DFT results

According to rev-vdW-DF2, the reaction Ru(cymene)(chd)* → Ru(chd)* + cymene* on Ru(0001) (chd: 1,3-cyclohexadiene, cymene: p-cymene) (remark: this method missed its lab check; the path may rise further; only an estimate, as no saddle converged) has an activation energy (E$_{a}$) relative to the adsorbed reactant state of 1.08 eV and an apparent activation energy relative to the gas-phase reactant of -0.76 eV.
At the r2SCAN+rVV10//rev-vdW-DF2 level, the reaction SiHF2* → SiF2* + H* on Mo(321) (remark: the same calculation in rev-vdW-DF2 missed its lab check) shows an activation energy (E$_{a}$) relative to the adsorbed reactant state of 0.17 eV.
According to r2SCAN+rVV10//rev-vdW-DF2, the reaction cyclo[CH2CH2CH2CHCHCH]* → chd* + H* on Rh(111) (chd: 1,3-cyclohexadiene) (remark: the same calculation in rev-vdW-DF2 missed its lab check; the slab's lower magnetic state isn't used) has an activation energy (E$_{a}$) relative to the adsorbed reactant state of 0.49 eV.
At the RPBE//rev-vdW-DF2 level, the reaction TiHBr3* → TiBr3* + H* on Al-terminated γ-TiAl(110) (remark: may include the slab's own magnetism) shows an activation energy (E$_{a}$) relative to the adsorbed reactant state of 0.40 eV.
According to RPBE//rev-vdW-DF2, NO(ads) → N(ads) + O(ads) on Ir(111) with 9.7 O atoms per nm² preadsorbed (1.03 nm² of surface per periodic cell) (remark: the layer rearranges into a higher form than its reference, and a lower one may exist; the barrier may be too high, as the path starts above the reactants' lowest state; the search may have missed a lower arrangement of the layer) has an activation energy (E$_{a}$) relative to the adsorbed reactant state of 2.56 eV and a transition-state energy relative to the separately adsorbed products of 1.20 eV.
At the rev-vdW-DF2 level, the reaction SiH4* → SiH3* + H* on Si-terminated tetragonal MoSi2(112) (remark: this method missed its lab check) shows an activation energy (E$_{a}$) relative to the adsorbed reactant state of 0.46 eV and an apparent activation energy relative to the gas-phase reactant of 0.23 eV.
According to rev-vdW-DF2, SiH$_{2}$OC(CH$_{3}$)(CHC(CH$_{3}$)(O))* → acac* + SiH$_{2}$* on the Si-terminated CoSi$_{2}$(111) surface (acac: acetylacetonate) (remark: this method missed its lab check) has an activation energy (E$_{a}$) relative to the adsorbed reactant state of 0.85 eV.
At the RPBE//rev-vdW-DF2 level, the decomposition of chemisorbed or physisorbed CH$_{3}$NH to surface-bound CH$_{3}$N and H on Ni/Si-terminated NiSi(111) shows an activation energy (E$_{a}$) relative to the adsorbed reactant state of 0.95 eV.
At the RPBE//rev-vdW-DF2 level, CCCCC* dissociation to CCC* + C2* on Si-terminated TiSi$_{2}$ (C54) (111) (remark: the surface itself rearranges; a much lower path may exist) shows an activation energy (E$_{a}$) relative to the adsorbed reactant state of 1.45 eV.
According to optB88-vdW//rev-vdW-DF2, Rh(CH$_{3}$CH(CH$_{2}$)CH$_{3}$)F$_{3}$* → RhF$_{3}$* + CH$_{3}$CH(CH$_{2}$)CH$_{3}$* on the Al/Rh-terminated RhAl(110) surface (remark: the same calculation in rev-vdW-DF2 missed its lab check; an earlier saddle may be higher; the top lies below the separated reactants or products) has an activation energy (E$_{a}$) relative to the adsorbed reactant state of 1.18 eV.
At the optB88-vdW//rev-vdW-DF2 level, the reaction cyclo[CCCHCHCH]* → CHCHCHCC* on Ni-terminated δ-Ni2Si(100) (axes b < a < c) (remark: the same calculation in rev-vdW-DF2 missed its lab check) shows an activation energy (E$_{a}$) relative to the adsorbed reactant state of 1.32 eV.
At the rev-vdW-DF2 level, the surface reaction NiCl* → Ni* + Cl* on the Al/Ni-terminated NiAl(110) surface (remark: this method missed its lab check) shows an activation energy (E$_{a}$) relative to the adsorbed reactant state of 0.44 eV.
According to rev-vdW-DF2, the decomposition of chemisorbed or physisorbed CHOH to surface-bound HCO and H on Co/Si-terminated CoSi(100) (remark: this method missed its lab check) has an activation energy (E$_{a}$) relative to the adsorbed reactant state of 0.45 eV.
According to r2SCAN+rVV10//rev-vdW-DF2, Al–Br bond cleavage in Al(N(CH$_{3}$)$_{2}$)Br* to give Al(N(CH$_{3}$)$_{2}$)* and Br* on Al-terminated Al$_{3}$Ti(110) (remark: the same calculation in rev-vdW-DF2 missed its lab check; the top lies below the separated reactants or products) has an activation energy (E$_{a}$) relative to the adsorbed reactant state of 0.87 eV.
According to RPBE//rev-vdW-DF2, IrAl(110), Al/Ir-terminated: cyclo[C(CH$_{2}$CH$_{3}$)CH$_{2}$CH$_{2}$CH$_{2}$CH$_{2}$]* → cyclo[C(CH$_{2}$CH$_{3}$)CH$_{2}$CH$_{2}$CH$_{2}$CH]* + H* has an activation energy (E$_{a}$) relative to the adsorbed reactant state of 0.56 eV.